Calculated properties

A (11$\bar{2}$0)-oriented surface of BaSrPdAl in R3m, rhombohedral (8.8 Å thick film) was studied in DFT (r2SCAN), where its E$_{vac}$ − E$_F$ equals 2.73 eV.